Simulation summary

ordered EuSb0.5As0.5 (space group R-3m)
functional: r2SCAN+U, with Eu²⁺ and U = 5 eV
energy position of the first unoccupied 4f state from r²SCAN+U: 9.5 eV
r2SCAN+U energy of the highest occupied 4f state: -0.7 eV

PbEuS2 (space group P4/mmm)
functional: r2SCAN+U, with Eu²⁺ and U = 5 eV
energy position of the first unoccupied 4f state from r²SCAN+U: 10.1 eV
r2SCAN+U energy of the highest occupied 4f state: -0.2 eV

EuNi4Cu (space group Cmmm)
functional: r2SCAN+U, with Eu²⁺ and U = 5 eV
energy position of the first unoccupied 4f state from r²SCAN+U: 8.9 eV
r2SCAN+U energy of the highest occupied 4f state: -0.7 eV

EuGaCl3 (space group Cmcm)
functional: r2SCAN+U, with Eu²⁺ and U = 5 eV
energy position of the first unoccupied 4f state from r²SCAN+U: 11.0 eV
r2SCAN+U energy of the highest occupied 4f state: 0.5 eV